First-principles data

1. Si(100)-(2×1), with one H on each dimer atom, gain peak (mostly the Si-H stretch of SiH bonded to three Si) in the infrared difference spectrum (after less before, reacting groups only, field normal to the surface, 20 cm-1 line width) of the step Si-H* + HfBr4 → Si-HfBr3* + HBr, 1.2 nm² cell: r2SCAN+rVV10 (remark: the product may have lower forms) harmonic frequency ω 2182 1/cm